Calculated properties

InAlS2 in I4/mcm by HSE06 -> calculated band-gap energy 0.00 eV
CaH₂Cl₆ in No. 15 by r2SCAN+rVV10 -> electron effective mass in a direction tilted 20 degrees from the a axis 4.4 m_0
HgK₂Cs₃F₉ in No. 164 by r2SCAN -> distance to the convex hull 18 meV atom⁻¹, crystal binding energy relative to isolated atoms 3.16 eV/atom, D_calc 4.36 g/cm^3, E_form (SOC) -2.363 eV/atom
Cr₂NaCs₃O₈ in No. 164 by r2SCAN -> electron effective mass m* 6.90 m_0
MoIr3 in Pmmn by r2SCAN -> L* value 83, a* (CIELAB colour) 0.00, CIE b* -2, C* value in CIELAB color space 2
Hf2ZrRu3 in P4/mmm by r2SCAN -> plasma frequency ωp 4.29 eV, RMS Fermi velocity 7.85 ×10⁵ m/s, λ × ρ0 21.5 ×10⁻¹⁶ Ω m², min. plasma freq. 4.28 eV, Drude plasma energy (maximum over directions) 4.29 eV, ρλ product along the best axis 21.1 ×10⁻¹⁶ Ω m²
Sc8CoCu2 in C2/m by r2SCAN -> average QTAIM atomic volume of Sc 14.5 Å³, average QTAIM atomic volume of Co 37.6 Å³, average QTAIM atomic volume of Cu 33.4 Å³
AuAgTi₂ in No. 99 by r2SCAN -> Ti 3d projected DOS at the Fermi level (states/eV per Ti atom) 0.65, Ag 4d projected DOS at the Fermi level (states/eV per Ag atom) 0.028, Au 5d projected DOS at the Fermi level (states/eV per Au atom) 0.050
PtNi₃Co₃ in No. 176 by r2SCAN -> calculated band gap in the presence of spin-orbit coupling 0.00 eV
Zn₁₁PtCa in No. 12 by r2SCAN -> heat of formation -0.26 eV/atom
KGe₃TaO₉ in No. 188 by r2SCAN -> basal-plane hole effective mass 12 m_0, c-axis hole effective mass 1.5 m_0
Ba₃Ge₂Bi₃ in No. 12 by r2SCAN+rVV10 -> absorption cross section per unit volume of a small sphere in water from 400 to 700 nm 17 μm²/μm³, absorption cross section per unit volume of a small sphere in water from 700 to 1350 nm 8.8 μm²/μm³
CoYGe in No. 129 by r2SCAN -> per-atom electron population of the occupied Y(4d) states 2.2, Y 4d-band center vs. EF (occupied states) -2.28 eV, per-atom electron population of the occupied Co(3d) states 7.8, Co 3d-band center vs. EF (occupied states) -2.07 eV, per-atom electron population of the occupied Ge(4s) states 1.4, Ge 4s-band center vs. EF (occupied states) -9.13 eV
Ga₁₂Mg in No. 204 by r2SCAN -> mean atomic volume 18.1 Å^3/atom
Na4Ce3NpS8 in R-3m by r2SCAN -> mn* parallel to the (001) plane 1.2 m_0, conduction-band effective mass along c 1.1 m_0
Fe₅Ti₄Hf in No. 123 by r2SCAN -> absorption cross section per unit volume of a small sphere in water from 400 to 700 nm 6.8 μm²/μm³, absorption cross section per unit volume of a small sphere in water from 700 to 1350 nm 2.6 μm²/μm³